Calculated properties

Formula	Symmetry	Case	Method	Result
hafnium titanate	C2/c	-	r2SCAN	average volume per atom 10 Å^3/atom
Ge1 Hf3	I-4	(141)-oriented surface	r2SCAN	surface formation energy 2.0 J m⁻²